First-principles data

## monoclinic ZrO2 (space group P21/c, monoclinic), Zr self-interstitial, charge +1, spin 1/2, about C1 symmetry, nucleus: Zr with 7 O at 2.05 to 2.28 Å, 5.32 Å from the atom with the most spin
hybrid DFT (HSE06) results
remark: not checked against measurements
e²qQ/h (⁹¹Zr): -27.5 MHz
EFG asymmetry (Vxx − Vyy)/Vzz: 0.25

## HfZrO4 (space group Pc, monoclinic), Al-for-Hf substitution, polar orthorhombic phase, Hf and Zr in alternate (001) planes, charge +1, spin 1, about C1 symmetry, nucleus: Zr with 7 O at 2.04 to 2.29 Å, 3.8 Å from the atom with the most spin
PBEsol on HSE06 geometries results
remark: a lower, rearranged state exists
e²qQ/h (⁹¹Zr): -16.0 MHz
net unpaired spin inside the atomic Voronoi polyhedron: -0.006 electrons